Formula; Symmetry; Functional; Reciprocal screening length [Å⁻¹]
Ca3GeN3; R-3; a fit to the RPA's screening (on r2SCAN's bands); 1.30
Zr2(PO4)2(SeO4); Pc; a fit to the RPA's screening (on r2SCAN's bands); 1.30